First-principles data

SbBr3 (C2/m), Te substituting for Br (site 2 of 2), 1 in 24 | MACE-MPA-0 (machine-learned potential) (remark: doubtful: it includes the strain energy of another functional's geometry) | substitution energy E_sub 1.42 eV
IrCoGeSi(100) (P2_1), d_slab = 14.1 Å | revPBE (remark: doubtful: it includes the strain energy of another functional's geometry) | surface energy σ 1.15 J m-2
manganese thiophosphate, neutral missing P atom in a sheet, 30 atoms/cell | HSE03 (remark: not the ground state; doubtful: the step to a band edge, which was taken from another method's bands, may not hold here) | CBM depth below vacuum 5.51 eV
thiospinel NiRh2S4 | LDA (remark: doubtful: the average over energy may be far from the value at the Fermi level itself, and can even change the other way) | DOS near E_F (about ±0.4 eV) 0.625 states/eV per atom
Na4Br3F (Pm-3m) | PBE | mean electronic dielectric constant ε_∞ 2.585 | n_∞ (orientational average) 1.608 | birefringence (n_e − n_o) 0.000
Sc3InO6 (Pc) | HSE06 (remark: doubtful: it includes the strain energy of another functional's geometry) | formation energy referenced to the Pbcn phases of In2O3 and Sc2O3 7.856 meV per atom
LiLaSb2(100) (P4/nmm), d_slab = 4.3 Å | PBEsol | electron work function 3.88 eV
Ti2CO(11-20) (R-3m), d_slab = 6.0 Å | PBEsol | surface energy σ 2.93 J m-2
beta-trisilicon tetranitride, neutral missing N atom (site 2 of 2), supercell size: 42 atoms, chemical potential limit: N-rich | PBE+D3(BJ) (remark: doubtful: it includes the strain energy of another functional's geometry) | E_form 5.84 eV
Cs3P2Cl9 (P-3m1) | PBEsol | formation enthalpy -1.32 eV/atom
Mg4GeSiO8 (P3m1), Ag on the Mg site (site 2 of 2), 12.5% Ag-doped | r2SCAN | cell spin magnetic moment 0.999 μB | max. atomic spin moment m_s 0.481 μB
RbKH2 (R-3m), (11-20) surface, 8.3 Å film | PBE | calculated energy gap 2.38 eV